[r²SCAN] Li4NH (lithium nitride hydride) (I41/a, No. 88): enthalpy of formation = -0.46 eV atom⁻¹
[r²SCAN] BaPt5Si (P4/mmm): enthalpy of formation = -0.40 eV atom⁻¹
[r²SCAN] Ca1 Ga1 Mn2 Si1 Te6 (P31c, No. 159): enthalpy of formation = -0.58 eV atom⁻¹
[r²SCAN] Ag2 Ge1 Hg1 S2 Se2 (Pc, No. 7), spin polarization neglected: enthalpy of formation = -0.28 eV atom⁻¹
[r²SCAN+rVV10] YZnAsO (P4/nmm): enthalpy of formation = -2.06 eV atom⁻¹
[r²SCAN] As4 Sc3 Ti1 (P63/mmc, No. 194): enthalpy of formation = -1.44 eV atom⁻¹
[HSEsol] Ca8 Ga12 O27 (R3m, No. 160): enthalpy of formation = -2.37 eV atom⁻¹
[r²SCAN+U] Ba4 Cr1 Mn4 O32 S7 (P3, No. 143): enthalpy of formation = -2.18 eV atom⁻¹
[r²SCAN] Dy1 In1 Pt1 (P-62m, No. 189): enthalpy of formation = -1.15 eV atom⁻¹
[r²SCAN+rVV10] Bi4 H1 Lu4 Na8 Te16 (C2/m, No. 12), spin polarization neglected: enthalpy of formation = -0.98 eV atom⁻¹
[r²SCAN] Co1 Cu1 Ga2 (P4/mmm, No. 123): enthalpy of formation = -0.09 eV atom⁻¹
[r²SCAN+rVV10] Cl6 K2 Pb1 Sn1 (P21/c, No. 14): enthalpy of formation = -1.71 eV atom⁻¹
[r²SCAN] Sr3Ag9S8 (Pc): enthalpy of formation = -0.78 eV atom⁻¹
[r²SCAN+rVV10] Ge4Te3Se (R3m): enthalpy of formation = -0.06 eV atom⁻¹
[r²SCAN] RbMoSbO6 (Ima2): enthalpy of formation = -1.97 eV atom⁻¹
[r²SCAN] CaAuH (Cmcm): enthalpy of formation = -0.62 eV atom⁻¹
[r²SCAN+rVV10] Dy1 In1 Te2 (R-3m, No. 166): enthalpy of formation = -1.14 eV atom⁻¹
[r²SCAN] Ag1 Al2 O4 (P2/m, No. 10): enthalpy of formation = -2.33 eV atom⁻¹
[r²SCAN+rVV10] As2 Be1 Ca2 (Ibam, No. 72): enthalpy of formation = -1.14 eV atom⁻¹
[r²SCAN] Al6 Cu7 Ga1 O14 (R-3, No. 148): enthalpy of formation = -2.17 eV atom⁻¹
[r²SCAN] ZnUO4 (zinc monouranate) (P2/c, No. 13): enthalpy of formation = -2.67 eV atom⁻¹
[r²SCAN] NbN (niobium(III) nitride) (P-62m, No. 189): enthalpy of formation = -1.34 eV atom⁻¹; vs experimental value: NbN (phase not stated): formation enthalpy -1.28 eV/atom (298 K)
[r²SCAN+rVV10] F12 In1 K2 Na1 Zn4 (Imm2, No. 44): enthalpy of formation = -2.69 eV atom⁻¹
[r²SCAN] Ba2 O5 Y2 (Pbam, No. 55): enthalpy of formation = -3.35 eV atom⁻¹